LDA run on Rb2K2ZnP2 (R-3m), +3.6% uniaxial strain along [1-100], other dimensions held finished: calculated band gap = 0.8 eV